Compound & Symmetry & Method & Calculated direct band gap [eV] \\
\hline
monoclinic sodium hafnium iodide (NaHfI5) & C2/m & r²SCAN & 2.50 \\